DFT results

Co14Au [P42/mnm] by DFT (r2SCAN) -> heat of formation 0.15 eV atom⁻¹
C4O2N10 [P21/c] by r²SCAN+rVV10 -> heat of formation 0.30 eV atom⁻¹
Zr10Al3Sb3 [Fmm2] by DFT (r2SCAN) -> heat of formation -0.68 eV atom⁻¹
Ba7BiRu16O48 [P31m] by DFT (r2SCAN) -> heat of formation -1.59 eV atom⁻¹
Ti3Pd12Hg [P4/mmm] by DFT (r2SCAN) -> heat of formation -0.56 eV atom⁻¹
Sc2ZnO [R-3m] by DFT (r2SCAN) -> heat of formation -1.69 eV atom⁻¹
Sr3WO6 [R-3] by r²SCAN+rVV10 -> heat of formation -3.02 eV atom⁻¹
VMoO3 [R3c] by DFT (r2SCAN) -> heat of formation -2.22 eV atom⁻¹